DFT results

crystal  symmetry  system  functional  remark  result
hydroxylated monoclinic ZrO2(-111) surface (4.5 bridging OH/nm²)  -  surface Zr atom (bonded to 6 O and H; 1.3 Å below the adsorbate-free surface's top heavy atom) beside the adsorbed product of the step O-H* + SiH2Cl2 → O-SiH2Cl* + HCl, coverage 0.75 per nm²  r²SCAN on r²SCAN+rVV10 geometries  the product may have lower forms  Bader charge on Zr in the ground state 2.61 e; Zr Bader charge (core-hole state, incl. hole charge) 2.63 e
ScAl  Pm-3m  Zr migration by the vacancy mechanism, on Sc's site, paired with a vacancy of Sc  r2SCAN  -  net Bader charge of the Zr atom in the transition state 0.80 e; μ(Zr) at the transition state 0 μ_B; defect relaxation volume in the saddle-point configuration -1.2 Å³; d_min(Zr-Al) at the TS 2.72 Å